Computed values

compound	space group	functional	result
monoclinic PdICl	Pc, #7	r2SCAN+rVV10	D_calc 5.55 g/cm³; signed distance to the hull of all other phases (positive above) 30 meV atom⁻¹; E_coh per atom 2.87 eV/atom
tetragonal Fe4BeB	I422, #97	DFT-r2SCAN	D_calc 6.96 g/cm³; signed distance to the hull of all other phases (positive above) 6 meV atom⁻¹; E_coh per atom 4.95 eV/atom; D(E_F) 0.45 per eV per atom